r²SCAN+rVV10 run on C14H17N5 in P-1 finished: formation energy = -0.06 eV/atom
DFT (r2SCAN) run on Cs2Au3Tl in Pmma finished: solar energy absorption of an opaque layer = 52 %, T_vis of a 10 nm film = 30 %, hyperbolic bandwidth = 0.00 eV, average interband dielectric loss factor ε″ over the 800–2500 nm band = 16
DFT (r2SCAN) run on LaMgAl in P63/mmc finished: color coordinate L* = 83, CIE a* = -2, b* (CIELAB color) = -3, CIELAB chroma C* = 3
r²SCAN+rVV10 run on BaMgBiSb in I4/mmm finished: electric field gradient V_zz at Ba = -0.23 ×10²¹ V/m², EFG asymmetry parameter η at the Ba site = 0.00, magnitude of C_Q(Ba) = 1.34 MHz, highest pure quadrupole resonance frequency of barium = 0.669 MHz, electric field gradient V_zz at Mg = 0.00 ×10²¹ V/m², electric field gradient V_zz at Bi = 13.0 ×10²¹ V/m²
DFT (r2SCAN) run on Sc5Ru3 in P63/mcm finished: V/N = 18.8 Å3/atom
r²SCAN+rVV10 run on Cs3Np3SnS8 in R-3m finished: net magnetic moment μ = 0.00 μ_B/atom
r²SCAN+rVV10 run on Rb2PaPu2Se6 in C2/m finished: electron effective mass m* = 24.00 m₀
r²SCAN+rVV10 run on Ca3LaSe4 in I4/mmm finished: electric field gradient V_zz at La = 2.08 ×10²¹ V/m², EFG asymmetry parameter η at the La site = 0.00, magnitude of C_Q(La) = 10.4 MHz, highest pure quadrupole resonance frequency of lanthanum = 2.22 MHz
r²SCAN+rVV10 run on ZrCl4 in Pca21 finished: average Bader volume per Zr atom = 12.0 Å3, average Bader volume per Cl atom = 30.8 Å3
r²SCAN + SOC run on C5H6LiN3O3 in P21/c finished: spin-orbit-induced spin splitting in the valence band = 0.00 meV, valence-band spin-splitting constant = 0.00 eV Å, spin-orbit-induced spin splitting in the conduction band = 0.00 meV, coefficient α of the linear-in-k spin splitting in the conduction band = 0.00 eV Å
DFT (r2SCAN) run on ScSbO4 in P21/c finished: V/N = 11.8 Å3/atom
r²SCAN+U shifted to the HSE06 gap run on Ca2NiTiO6 in R-3 finished: computed energy difference ΔE (absorption onset minus band gap) = 0.16 eV, photon energy at which the direct absorption coefficient reaches 10 μm⁻¹ = 2.34 eV, optical absorption coefficient for vertical transitions at a wavelength of 589 nm = 0.044 per μm, ideal solar cell efficiency for a 0.5 μm thick absorber with direct absorption only = 17.5 %
DFT (r2SCAN) run on MgIrPdGa in F-43m finished: reflectivity at 450 nm = 47 %, reflectivity at 550 nm = 53 %, reflectivity at 633 nm = 58 %, reflectivity at 650 nm = 60 %
DFT (r2SCAN) run on HfPd7 in I4/mmm finished: hyperbolic bandwidth = 0.00 eV, average interband dielectric loss factor ε″ over the 800–2500 nm band = 36
DFT (r2SCAN) run on ScTaCo4 in F-43m (remark: metallic, and in good metals electrons carry most of the heat) finished: bulk-to-shear modulus ratio = 2.25, longitudinal sound velocity v_L = 5.49 km s⁻¹, shear wave velocity = 2.90 km s⁻¹, Debye velocity = 3.25 km s⁻¹, characteristic Debye temperature Θ = 410 K, κ_min = 1.1 W/(m K)
DFT (r2SCAN) run on MgCo2Al in P4/mmm finished: absorptive part of the interband relative permittivity at 0.5 eV = 36, absorptive part of the interband relative permittivity at 0.75 eV = 30, absorptive part of the interband relative permittivity at 1 eV = 32, absorptive part of the interband relative permittivity at 1.25 eV = 22, absorptive part of the interband relative permittivity at 1.5 eV = 25, absorptive part of the interband relative permittivity at 2 eV = 23
DFT (r2SCAN) run on SrRu2GeP in I4mm finished: real relative permittivity (n² − k²) at 633 nm = 5.3, imaginary dielectric function ε_2(633 nm) = 12
DFT (r2SCAN) run on NiPdPtCu in P4mm finished: Ni 3d PDOS per atom integrated over occupied states = 8.7, centroid of the occupied Ni 3d PDOS (E_F = 0) = -2.23 eV, Pd 4d PDOS per atom integrated over occupied states = 9.4, centroid of the occupied Pd 4d PDOS (E_F = 0) = -2.97 eV, Pt 5d PDOS per atom integrated over occupied states = 9.1, centroid of the occupied Pt 5d PDOS (E_F = 0) = -3.51 eV
DFT (r2SCAN) run on EuGa4 in I4/mmm finished: ρλ along the worst axis = 35.3 ×10⁻¹⁶ Ω m², transport spin polarization = -14 %
hybrid DFT (HSE06) run on FeRh2Pt in I-4m2 finished: computed band gap E_g = 0.00 eV
r²SCAN shifted to the HSE06 gap run on CuNO3 in R-3c finished: computed energy difference ΔE (absorption onset minus band gap) = 0.09 eV, photon energy at which the direct absorption coefficient reaches 10 μm⁻¹ = 1.84 eV, optical absorption coefficient for vertical transitions at a wavelength of 589 nm = 29 per μm, ideal solar cell efficiency for a 0.5 μm thick absorber with direct absorption only = 27.8 %
DFT (r2SCAN) run on BaAl2Ge2 in I4/mmm finished: color coordinate L* = 78, CIE a* = 0.00, b* (CIELAB color) = 0.00, CIELAB chroma C* = 1
r²SCAN+rVV10 run on Cs3BP2 in C2/c finished: m_e* at 18° from a = 0.46 m₀, electron mass 18° off the ab-plane normal = 0.69 m₀, b-axis electron effective mass = 1.4 m₀
r²SCAN+rVV10 run on C5H12N2O3 in P2/c finished: E_above_hull = 152 meV per atom, cohesive energy (E_coh) = 4.27 eV/atom, theoretical density = 1.39 g/cm3